GGA-PBE gives an isolated sheet of ordered AlSe0.5S0.5 (in the Ga2SeS lattice) (remark: doubtful) an electron affinity of 3.7 eV.
DFT-LDA predicts that an isolated sheet of molybdenum(IV) sulfide (MoS2) has an electron affinity of 4.3 eV.
PBE0@PBE predicts that an isolated sheet of SSeW (+3% in-plane uniaxial strain perpendicular to the shortest lattice vector, other dimensions fixed) has an electron affinity of 3.3 eV.
RPBE predicts that a sheet of AsSbSe3 (remark: doubtful) has an electron affinity of 4.7 eV.
HSE predicts that a sheet of Y2Te2S has an electron affinity of 4.8 eV.
GGA-PBE gives an isolated sheet of antimony(III) selenide (Sb2Se3) an electron affinity of 5.0 eV.
HSE predicts that a sheet of BiSbSTe2 (-0.5% biaxial strain in its plane) has an electron affinity of 4.3 eV.
HSE03 gives a sheet of PbHgSe2 (-0.75% biaxial strain in its plane) (remark: doubtful) an electron affinity of 5.2 eV.
HSE06@PBE gives an isolated sheet of Bi2O4Sr (biaxial strain ε∥ = -0.75%) an electron affinity of 1.8 eV.
GGA-PBE predicts that an isolated sheet of GeMgO4Sn2 (remark: doubtful) has an electron affinity of 2.1 eV.
GGA-PBE gives an isolated sheet of magnesia (MgO) an electron affinity of 1.3 eV.
PBEsol+D3(BJ) gives an isolated sheet of thallium gallium sulfide (TlGaS2) (in the TlGaSe2 lattice) (remark: doubtful) an electron affinity of 5.1 eV.
WC predicts that an isolated sheet of lead monoxide (PbO) (in the SnO lattice) has an electron affinity of 1.4 eV.
GGA-PBE predicts that a sheet of HfZrS4 (+2.4% uniaxial strain along a shortest lattice vector) has an electron affinity of 5.2 eV.
optB88-vdW gives an isolated sheet of Bi2GeTe4 (biaxial strain ε∥ = +2%) (remark: doubtful) an electron affinity of 4.8 eV.
GGA-PBEsol predicts that an isolated sheet of germanium monoselenide (GeSe) (biaxial strain ε∥ = +0.8%) has an electron affinity of 3.5 eV.